When the gas-phase dissociation ZnCl2(OH2)⁺ → ZnCl(OH2) + Cl⁺ is calculated with ωB97M-V//ωB97X-D3(BJ) (remark: not checked against measurements), the dissociation energy at 0 K is 7.17 eV.